Simulation summary

Within HSE06, the La_Zr-Y_Zr complex in ordered Hf0.5Zr0.5O2 in Pc, monoclinic (polar orthorhombic phase, Hf and Zr in alternate (001) planes, charge -1, spin 1/2, about C1 symmetry, nucleus: Y with 8 O at 2.14 to 2.92 Å, part of the defect, 2.23 Å from the atom with the most spin) (remark: this charge is never the stable one; the isotropic part lacks core polarization) is found to have a smallest-magnitude principal component of A(⁸⁹Y) of 7.12 MHz, an yttrium-89 principal hyperfine coupling of intermediate magnitude of 8.33 MHz and a ⁸⁹Y HFC principal value (largest in magnitude) of 8.77 MHz.
Y on Al's site next to a vacancy of O in α-Al2O3 in R-3c (charge +1, spin 1/2, about C1 symmetry, nucleus: Y with 9 O at 2.07 to 3.04 Å, part of the defect, 3.06 Å from the atom with the most spin) was studied in HSE06 (remark: the isotropic part lacks core polarization), where its smallest-magnitude principal component of A(⁸⁹Y) equals -127 MHz, its yttrium-89 principal hyperfine coupling of intermediate magnitude equals -128 MHz and its ⁸⁹Y HFC principal value (largest in magnitude) equals -165 MHz.